Calculated properties

[HSEsol] Nb4Co4SiGe3 (P-43m): computed Eg = 1.6 eV
[PET-OMAD-S (machine-learned potential)] GaAl3N2P2 (Cm): E_f = -0.6 eV/atom
[r2SCAN meta-GGA] TiNbSb (P4/nmm): DOS within ~0.2 eV of EF = 0.506 states/eV per atom
[sX-LDA] SrPb2Te3 (P-3m1), (11-20) surface, 9.2 Å film: electron affinity χ = 3.3 eV
[HSE06 hybrid DFT] ScMnFe4 (F-43m), neutral Fe-on-Mn antisite defect (Fe_Mn), 24-atom supercell, referenced to the pure elements (remark: doubtful: it includes the strain energy of another functional's geometry): ΔEf = -0.4 eV
[HSEsol+SOC] ordered NbAs0.25P0.75 (Pc): computed largest gap near EF = 0.284 eV
[vdW-DF2] NiCu5(010) slab (Amm2), d_slab = 7.5 Å: DOS within ~0.2 eV of EF = 0.453 states/eV per atom
[HSE06 hybrid DFT] Sc4AsTe3 (I4/mmm), P substituting for Te (site 1 of 2), 1 in 12: energy of substitution = -0.7 eV
[PET-MAD-S 1.6 (machine-learned potential)] wurtzite InN (P6_3mc), Cl-for-N substitution (Cl_N), substitution level 1/18: energy of substitution = -0.4 eV
[optPBE-vdW] Ge3N4 (I4_1/amd), Au-for-Ge substitution (Au_Ge) (6-fold site), substitution level 1/12 (remark: doubtful: it includes the strain energy of another functional's geometry): energy of substitution = 4.3 eV
[HSE06 hybrid DFT] Sr3CoC3N3 (P6_3/m): unit cell dimension a = 8.661 Å, unit-cell edge length c = 5.401 Å, D_calc = 3.784 g cm⁻³, mean nearest-neighbour distance = 1.676 Å, minimum distance between any two atoms = 1.228 Å
[HSE06 hybrid DFT] Mn3Pt (Pm-3m), (311) surface, 5.4 Å film (remark: doubtful: the result may owe much to the strain of another method's geometry): magnetic moment per atom = 3.2 μB/atom
[SevenNet-0 (machine-learned potential)] NiRh3Ag2Cu6 (I4mm): E_f = 0.1 eV/atom
[HSE06 hybrid DFT] SrCa8Pd6(11-20) slab (R-3), d_slab = 8.6 Å: DOS within ~0.2 eV of EF = 0.241 states/eV per atom
[rVV10] PtTa2Te2Se4 (C2/m): E_f = -0.5 eV/atom
[DFT (PBEsol)] Co4Pd (P-3m1): mean atomic volume = 11 A^3/atom
[HSE06 hybrid DFT] SrGaSiH (P3m1), Sn-for-Ga substitution (Sn_Ga), substitution level 1/9: computed largest gap near EF = 0.786 eV, computed energy gap between occupied and unoccupied states = 0.000 eV
[r2SCAN meta-GGA] W2Al5 (P4/mbm): mean atomic volume = 16 A^3/atom
[r2SCAN+rVV10] SrReF6 (Fm-3m): magnetic moment per atom = 0.4 μB/atom
[r2SCAN meta-GGA] CaPd2PAs (I4mm): mean atomic volume = 18 A^3/atom
[r2SCAN+SOC] PtCu3(100) slab (I4/mmm), d_slab = 5.6 Å: DOS within ~0.2 eV of EF = 0.393 states/eV per atom
[HSE06 hybrid DFT] GeO2 (Ima2): unit-cell edge length c = 5.167 Å
[r2SCAN meta-GGA] LiN3 (R-3m), C-for-N substitution (C_N) (1-fold site), substitution level 1/24: total spin moment per cell = 1 μB, largest local magnetic moment (spin contribution) = 0.394 μB
[vdW-DF2] Sc3Cu(010) slab (Immm), d_slab = 4.8 Å (remark: doubtful: it includes the strain energy of another functional's geometry): E_surf = 1.0 J m-2
[r2SCAN+rVV10] SrMn2F6 (C2/m) (remark: not the ground state): largest local magnetic moment (spin contribution) = 4.364 μB
[HISS] FePd4Co4 (C2/m): magnetic moment per atom = 1.4 μB/atom
[r2SCAN+SOC] Sc5PtAu4 (P4/mmm), Ti substituting for Sc (site 2 of 3), 1 in 20 (remark: doubtful: it includes the strain energy of another functional's geometry): energy of substitution = 1.1 eV
[optB88-vdW] Ag2O3 (Fdd2), Ir substituting for Ag, 1 in 12 (remark: doubtful: it includes the strain energy of another functional's geometry): energy of substitution = -2.5 eV
[SevenNet-0+D3(BJ) (machine-learned potential)] MgOsO4(010) slab (Cmmm), d_slab = 9.7 Å: E_surf = 0.7 J m-2
[DFT (PBEsol)] ilmenite-type ZnSiO3(11-20) slab, d_slab = 7.1 Å: electron affinity χ = 4.2 eV
[MACE-MPA-0 (machine-learned potential)] Cd3HgS3Se (Cm): mean atomic volume = 27 A^3/atom
[HSE06 hybrid DFT] CoNiAs(10-10) slab (P-62m), d_slab = 10.4 Å (remark: doubtful: it includes the strain energy of another functional's geometry): E_surf = 1.8 J m-2